First-principles data

At the rev-vdW-DF2 level, the reaction Ir(cod)(Cp)* → Ir(cyclo[CCH2CH2CHCHCH2CH2CH])(Cp)* + H* on Ir(100) (cod: 1,5-cyclooctadiene) (remark: this method puts whole depositions too far uphill; an adsorbate's ring lies on the surface, and has nearly left its metal) shows a ΔE_r (each adsorbed species calculated separately) of -3.35 eV.
According to RPBE//rev-vdW-DF2, the reaction Al(C2H5)(EtCp)* → Al(C2H5)* + (EtCp)* on Al-terminated NiAl(100) (remark: this method puts whole depositions too far uphill; an adsorbate's ring lies on the surface, and has nearly left its metal) has a ΔE_r (each adsorbed species calculated separately) of -1.52 eV.